| compound | case | functional | remark | infrared intensity (per cell, field normal to the surface) [km/mol] |
|---|---|---|---|---|
| hydroxylated α-cristobalite SiO₂(101) (single silanols, 4.9 OH/nm²) | band of the antisymmetric Si-O stretch of O bonded to C and Si (mixed with the skeletal bend at Si bonded to C and three O; one mode per cell) at the reacting site after the step O-H* + SiPh(OMe)3 → O-SiPh(OMe)2* + MeOH, lateral cell size 1.6 nm² | DFT (PBEsol) | not checked against measurements; the product may have lower forms | 5.5 |
| (001) face of silicon (2×1 structure, rest of the surface covered with H) | band of the scissor of SiH2 bonded to two Si (one mode per cell) at the reacting site before the step Cl* + H* → HCl(g) (with both atoms from the first of two neighbouring top atoms that aren't dimerised (SiH-Cl and SiH-H); each site atom also has an outer H), lateral cell size 2.4 nm² | DFT (PBEsol) | not checked against measurements | 14 |